Simulation summary

WC predicts that orthorhombic LaAlRu [#74] (remark: doubtful: it includes the strain energy of another functional's geometry) has an energy of mixing from LaRu2 and LaAl2 in the Fd-3m structure of -147.4 meV/atom.